{"compound": "BaPd2Bi2", "space_group": "P21/m", "system": "r2SCAN structure, axes b < a < c", "method": "GGA-PBEsol", "remark": "without dispersion, so weakly bound layers or chains may lie too far apart", "product ρλ of resistivity and mean free path (constant mean free path, from the conductivity's mean over directions) [×10⁻¹⁶ Ω m²]": 18.5}